reaction HCl* + O* → OH* + Cl* on Si-terminated MnP-type RhSi(011) (axes b < a < c) by rev-vdW-DF2 (remark: not checked against measurements) -> reaction energy with each species adsorbed separately -2.39 eV
bare W(110), reaction [S]* + Hf(NMe2)4 → NMe2* + [S]Hf(NMe2)3* (Hf(NMe2)4 = tetrakis(dimethylamido)hafnium) at a full inhibitor layer of butanethiol (bound by BuSH → C4H9* + S* + ½ H2; 2.7 per nm²), 1.48 nm² cell by optB88-vdW//r2SCAN+rVV10 (remark: not checked against measurements) -> adsorbed-product state energy with respect to the isolated reactants -0.29 eV
amorphous HfO2 surface bearing 6.7 OH groups per nm², reaction [C4H9S]* + HfCp2Cl2 → Cl* + [C4H9S]Hf(C5H5)2Cl (HfCp2Cl2 = dichlorobis(cyclopentadienyl)hafnium) at a full inhibitor layer of butanethiol (bound by BuSH + OH* → C4H9S* + H2O; 3.3 per nm²), 1.19 nm² cell by optB88-vdW//r2SCAN+rVV10 (remark: not checked against measurements; one patch of a glass that a learned potential made) -> adsorbed-product state energy with respect to the isolated reactants -0.44 eV
*MoCl4 + *H → *MoCl3 + *HCl on MoSi2(10-11) (hexagonal, Si-terminated) by optB88-vdW//rev-vdW-DF2 (remark: this method puts whole depositions too far uphill; the surface itself rearranges) -> reaction energy with each species adsorbed separately 0.42 eV
Ir(111) with 5.9 Cl per nm² on its terrace, etch step *IrCl2 + *Cl → IrCl3(g) (the Ir is an adatom, and takes Cl from the terrace), 1.02 nm² cell by RPBE//r2SCAN+rVV10 (remark: not checked against measurements) -> ΔE_rxn (to adsorbed products) -0.37 eV, reaction energy to the adsorbed product in its most stable configuration found -0.41 eV
the reaction Mo(N(CH3)2)3(NH3)* → Mo(N(CH3)2)3* + NH3* on Mo/N-terminated β-Mo2N(001) by optB88-vdW//rev-vdW-DF2 (remark: this method puts whole depositions too far uphill; the program warned about an electronic state) -> reaction energy with each species adsorbed separately -1.13 eV
MoO2Br2(ads) → MoO2Br(ads) + Br(ads) on the Mo(321) surface by optB88-vdW//rev-vdW-DF2 (remark: this method puts whole depositions too far uphill) -> reaction energy with each species adsorbed separately -0.62 eV
the reaction CH3CHCH* → CH3CCH* + H* on Co/Si-terminated CoSi2(110) by optB88-vdW//rev-vdW-DF2 (remark: not checked against measurements) -> reaction energy with each species adsorbed separately 0.21 eV
conversion of the ring species cyclo[C(CH2CH3)CH2CH2CH2CH2]* to cyclo[C(CH2CH3)CH2CH2CH2CH]* with release of H* onto Rh(211) by RPBE//rev-vdW-DF2 (remark: not checked against measurements) -> reaction energy with each species adsorbed separately -0.65 eV
acac ligand loss from Al(acac)Cl* to form AlCl* + acac* on the Al/Ni-terminated (110) surface of NiAl, acac: acetylacetonate by rev-vdW-DF2 (remark: this method puts whole depositions too far uphill) -> reaction energy with each species adsorbed separately 1.07 eV
the reaction Ru(hfac)2(CO)2* + O* → Ru(CF3C(O)CC(CF3)O)(hfac)(CO)2* + OH* on Ru(0001), hfac: hexafluoroacetylacetonate by r2SCAN+rVV10//rev-vdW-DF2 (remark: this method puts whole depositions too far uphill) -> reaction energy with each species adsorbed separately -0.17 eV
pristine C54-TiSi2(001), reaction MoCl5 → MoCl4* + Cl* at a full inhibitor layer of (dimethylamino)trimethylsilane (bound by SiMe3(NMe2) → SiC3H9* + C2H6N*; 1.3 per nm²), 1.57 nm² cell by optB88-vdW//r2SCAN+rVV10 (remark: not checked against measurements; other bonds change too; the slab has a lower form) -> adsorbed-product state energy with respect to the isolated reactants -6.15 eV
the reaction Al(CH3CH(CH2)CH3)3I* → Al(CH3CH(CH2)CH3)2I* + CH3CH(CH2)CH3* on Al-terminated Al3Ta(110) by optB88-vdW//rev-vdW-DF2 (remark: this method puts whole depositions too far uphill) -> reaction energy with each species adsorbed separately -0.27 eV
amorphous Al2O3 with 7.2 OH per nm², reaction SiMe3Cl → SiMe3* + Cl* (SiMe3Cl = chlorotrimethylsilane), 1.11 nm² cell by rev-vdW-DF2//r2SCAN+rVV10 (remark: not checked against measurements; one patch of a glass that a learned potential made; the slab has a lower form) -> adsorbed-product state energy with respect to the isolated reactants -0.33 eV
the reaction Al(CH3)2ClF* → Al(CH3)2Cl* + F* on Al-terminated γ-TiAl(110) by RPBE//rev-vdW-DF2 (remark: this method puts whole depositions too far uphill) -> reaction energy with each species adsorbed separately 0.66 eV
amorphous ZrO2, reaction Zr-O + HCl → Zr-Cl + H-O of one molecule with one Zr-O bond, mean over 3 typical bonds by r2SCAN on r2SCAN+rVV10 geometries (remark: the same calculation in r2SCAN+rVV10 missed its lab check on reaction energies; a learned potential made the glass; the search is unsure in glasses with a metal; many such bonds gave no path; at some sites the attacked bond doesn't fully break; at some sites it includes a lasting rearrangement of the glass) -> net reaction energy E_rxn (reference: molecule in vacuum and empty glass matrix, negative values favorable) 1.45 eV